Calculated properties

compound; case; theory; remark; result
rearranged a-Si3N4 + F + NH system; one impact of a neutral 15 eV Ar atom, incidence angle 0° from the normal, aiming point displaced 0.1 Å from the centre of the widest gap between the outermost atoms, closest approach of the incident line 0.24 Å to H 1.7 Å down and 0.37 Å to N 2.5 Å down from the top, substrate temperature 0 K, depths taken below the uppermost host atom, with negative values above it; r2SCAN molecular dynamics; "one trajectory, not a mean; a learned potential made the glass"; "projectile depth at 1.3 fs -1.24 Å; projectile depth at 8.8 fs -0.60 Å; projectile depth at 16.3 fs 0.03 Å; projectile depth at 24.3 fs 0.65 Å; projectile depth at 29.4 fs 0.96 Å; projectile depth at 36.6 fs 1.28 Å"
bare Si0.5Ge0.5(100), with buckled dimers (p(2×2)); one impact of a neutral 50 eV Ar atom, incident along the normal, on a line that passes 0.68 Å from Ge 4.4 Å below the top and 1.25 Å from Si 5.8 Å below the top, slab at 0 K, at the moment of the greatest force on the projectile; r2SCAN molecular dynamics; "the slab is thin for this impact; one trajectory, not a mean"; depth of the incident particle beneath the highest host atom (negative when above) 3.25 Å
initially bare W(110), after adding 7.1 Cl per nm²; one impact of a neutral 25 eV Ar atom, incident along the normal, aimed at a point 0.1 Å from the highest atom, which is Cl, on a line that passes 0.08 Å from Cl 1.9 Å above the top and 1.30 Å from W 0.1 Å below the top, slab at 0 K, depths below the host's highest atom, negative above it; r2SCAN molecular dynamics; one trajectory, not a mean; "projectile depth at 1.2 fs -5.61 Å; projectile depth at 7.1 fs -4.96 Å; projectile depth at 13.1 fs -4.31 Å; projectile depth at 19.4 fs -3.67 Å; projectile depth at 24.2 fs -3.31 Å; projectile depth at 36 fs -3.01 Å"
α-quartz SiO2(0001) with 9.7 geminal silanols per nm² and an OH-for-Cl exchange density of 6.3 nm⁻²; one impact of a neutral 25 eV Ar atom, incident at 90° to the surface plane, undeflected path 1.52 Å from Cl and 1.33 Å from O, respectively 0.7 Å above and 2.2 Å below the highest host atom, depth positive below that atom, target temperature 0 K; r2SCAN molecular dynamics; one trajectory, not a mean; "projectile depth at 39.4 fs -0.39 Å; projectile depth at 46.9 fs 0.13 Å; projectile depth at 57.4 fs 0.74 Å; projectile depth at 99.4 fs 1.89 Å; projectile depth at 259.9 fs 1.23 Å; projectile depth at 393.4 fs -0.69 Å"